{"formula": "amorphous WO3 with 4.1 OH per nm² (a model of tungsten's native oxide), carrying the product of O-H* + Ru(acac)3 → O-Ru(acac)2* + Hacac", "case": "reaction Ru(acac)2* + H2 → RuH(acac)* + Hacac, supercell area of 1.46 nm²", "xc": "rev-vdW-DF2//r2SCAN+rVV10", "remark": "not checked against measurements; one patch of a glass that a learned potential made; the precursor's own reaction is doubtful", "energy change of reaction from isolated reactants to adsorbed products [eV]": 0.78, "E(separated products) − E(separated reactants) [eV]": 1.29, "desorption energy E_des of the gas-phase product [eV]": 0.52}
{"formula": "amorphous HfO2 with 6.7 × 10¹⁴ F atoms/cm²", "case": "reaction HfCl4 → HfCl3* + Cl* at a full inhibitor layer of aniline (bound by aniline → aniline*; 3.3 per nm²), less one molecule per cell,, supercell area of 1.19 nm²", "xc": "ωB97M-V//r2SCAN+rVV10", "remark": "not checked against measurements; in the adsorbed product the ligand only bridges to the surface; one patch of a glass that a learned potential made; the slab has a lower form", "energy change of reaction from isolated reactants to adsorbed products [eV]": -2.06}
{"formula": "pristine Cu(111)", "case": "reaction Hf(NMe2)4 → Hf(NMe2)3* + NMe2* (Hf(NMe2)4 = tetrakis(dimethylamido)hafnium) at a full inhibitor layer of butyltrihydroxysilane (bound by Si(nBu)(OH)3 → SiC4H11O3* + ½ H2; 5.4 per nm²), less one molecule per cell,, supercell area of 1.48 nm²", "xc": "r2SCAN+rVV10", "remark": "not checked against measurements; a surface atom is drawn up, over an unknown barrier; from a constrained structure, not a true saddle; the inhibitors move aside, over an unknown barrier; the reference layer relaxed to a lower form", "E_TS − E(separated reactants) [eV]": 3.60, "activation barrier from the adsorbed state [eV]": 4.24}
{"formula": "(2×1) oxygen-covered W(110) surface (½ ML in threefold sites)", "case": "reaction MoCl5 → MoCl4* + Cl* at a full inhibitor layer of butanethiol (bound by BuSH → C4H9S* + ½ H2; 5.3 per nm²), cell footprint 1.70 nm², gas pressure set to 10 Pa", "xc": "transition-state theory on r2SCAN+rVV10", "remark": "not checked against measurements; a higher saddle may lie on the way; an inhibitor lifts off the surface, over an unknown barrier; an unconfirmed saddle; each molecule is taken to wait as the bound ion; includes a rearrangement of the surface; the adsorbed precursor is ionized, so this holds only at about one per cell; the inhibitors move aside, over an unknown barrier; with estimated vibrations", "lg(A/s⁻¹) for the forward reaction of the adsorbed reactant, T = 400 °C": 12.4, "decadic logarithm of the rate coefficient in s⁻¹ for reaction out of the adsorbed state at 400 °C": -3.7}
{"formula": "clean TiN(100) surface", "case": "reaction [C6H5O]* + MoCl5 → Cl* + [C6H5O]MoCl4 at a full inhibitor layer of phenol (bound by phenol → C6H5O* + ½ H2; 5.6 per nm²), supercell area of 1.78 nm²", "xc": "optB88-vdW//r2SCAN+rVV10", "remark": "not checked against measurements; from a constrained structure, not a true saddle; its electronic state is in doubt; the adsorbed precursor is ionized, so this holds only at about one per cell", "activation barrier from the adsorbed state [eV]": 6.40}
{"formula": "pristine Ru(10-10)", "case": "MoF6 adsorbed, supercell area of 0.92 nm²", "xc": "r2SCAN+rVV10", "remark": "r2SCAN+rVV10's magnetism here may be an artefact", "shortest molybdenum–ruthenium distance, from the molecule to the surface [Å]": 2.69, "shortest fluorine–ruthenium distance, from the molecule to the surface [Å]": 2.04, "maximum Mo-F bond strain in the molecule on adsorption [%]": 16, "net charge of the adsorbed molecule by Bader charge analysis [e]": -1.39}
{"formula": "amorphous SiO2 with 4.1 OH per nm²", "case": "reaction [C7H5O2]* + MoCl5 → Cl* + [C7H5O2]MoCl4 at a full inhibitor layer of benzoic acid (bound by PhCOOH + OH* → C7H5O2* + H2O; 3.4 per nm²), 1.45 nm² cell, gas at 10 Pa", "xc": "transition-state theory on HSE06-D3(BJ)//r2SCAN+rVV10", "remark": "not checked against measurements; one patch of a glass that a learned potential made; the slab has a lower form; with estimated vibrations", "log10 of the net rate per site in s⁻¹ at 250 °C, for this reaction in the absence of competing ones": -15.5, "log10 of the net rate per site in s⁻¹ at 400 °C, for this reaction in the absence of competing ones": -12.2, "log10 of the net rate per site in s⁻¹ at 550 °C, for this reaction in the absence of competing ones": -10.0}
{"formula": "wurtzite CoO(0001) with 5.7 bridging OH per nm² (a model of cobalt's native oxide), carrying the product of Ru(tmm)(CO)3 → C7H5O3Ru* + H* (by C-H scission, and then H2O leaves to the gas, taking the surface's OH with it)", "case": "reaction Ru(CO)3(C4H5)* + H2 → Ru(CO)2(C4H5)(H2)* + CO, supercell area of 1.40 nm²", "xc": "rev-vdW-DF2//r2SCAN+rVV10", "remark": "not checked against measurements; a lower path may exist; the precursor's own reaction is doubtful; this method nearly closes the oxide's gap", "activation barrier from the adsorbed state [eV]": 1.29, "E_TS − E(separated reactants) [eV]": 1.32}
{"formula": "pristine Mo(110)", "case": "reaction C12H28NSi* → CH2* + C11H26NSi* at a full inhibitor layer of (dimethylamino)dimethyl(octyl)silane (bound by SiMe2(nOct)(NMe2) → SiC12H28N* + ½ H2; 2.6 per nm²), supercell area of 1.54 nm²", "xc": "transition-state theory on r2SCAN+rVV10", "remark": "this method missed its lab check on layers' densities and losses; an unconfirmed saddle; with estimated vibrations", "k_B T² d ln k_fwd/dT at 250 °C [eV]": 0.93, "log10 of the forward pre-exponential factor (in s⁻¹) at 250 °C": 13.5, "log10 of the forward rate coefficient in s⁻¹ at 250 °C": 4.5, "log10 of the one-way (forward) rate per site in s⁻¹ at 250 °C, with no reverse reaction": 4.5}
{"formula": "amorphous Al2O3 with 7.2 OH per nm²", "case": "reaction O-H* + InCp → O-In* + CpH (InCp = (cyclopentadienyl)indium) at a full inhibitor layer of (dimethylamino)trimethylsilane (bound by SiMe3(NMe2) + H* → SiC3H9* + C2H7N; 2.7 per nm²), 1.11 nm² cell, gas at 10 Pa", "xc": "transition-state theory on rev-vdW-DF2//r2SCAN+rVV10", "remark": "not checked against measurements; one patch of a glass that a learned potential made; the slab has a lower form; with estimated vibrations", "log10 of the net rate per site in s⁻¹ at 150 °C, for this reaction in the absence of competing ones": -5.0, "log10 of the net rate per site in s⁻¹ at 250 °C, for this reaction in the absence of competing ones": -4.0, "log10 of the net rate per site in s⁻¹ at 350 °C, for this reaction in the absence of competing ones": -3.3}
{"formula": "NH2/NH-terminated amorphous Si3N4 (4.3 NH2/nm², 4.3 NH/nm²)", "case": "reaction N-H* + HfCl4 → N-HfCl3* + HCl at a full inhibitor layer of octylphosphonic acid (bound by OctPO3H2 + NH2* → PC8H18O3* + NH3; 4.3 per nm²), less one molecule per cell,, cell footprint 1.16 nm², gas pressure set to 10 Pa", "xc": "transition-state theory on rev-vdW-DF2//r2SCAN+rVV10", "remark": "not checked against measurements; its edge-sharing tetrahedra may be unusually reactive; one patch of a glass that a learned potential made; the reference layer relaxed to a lower form; the slab has a lower form; with estimated vibrations", "log10 of the net rate per site in s⁻¹ at 150 °C, for this reaction in the absence of competing ones": -18.3, "log10 of the net rate per site in s⁻¹ at 250 °C, for this reaction in the absence of competing ones": -15.1, "log10 of the net rate per site in s⁻¹ at 350 °C, for this reaction in the absence of competing ones": -13.0}
{"formula": "bare TaN(100), cubic phase, distorted", "case": "MoO2Br2 adsorbed, cell footprint 1.54 nm², gas pressure set to 10 Pa", "xc": "transition-state theory on rev-vdW-DF2//r2SCAN+rVV10", "remark": "not checked against measurements; its electronic state is in doubt; the ideal slab's distortion is peculiar to this cell", "log10 θ_eq of the intact molecule at 250 °C, neglecting reactions": 0.0}
{"formula": "Si(100)-(2×1), with one NH2 and one H on each dimer, and every NH2 on the same side of the row", "case": "reaction MoCl5 → MoCl5* (in which the surface's Si-Si bond parts), 1.18 nm² cell, gas at 10 Pa", "xc": "transition-state theory on r2SCAN+rVV10", "remark": "this method missed its lab check on sticking probabilities; includes a rearrangement of the surface; the adsorbed molecule has a nearly broken bond; with estimated vibrations", "lg(A/s⁻¹) for the forward reaction of the adsorbed reactant, T = 250 °C": 11.9, "decadic logarithm of the rate coefficient in s⁻¹ for reaction out of the adsorbed state at 250 °C": -3.5}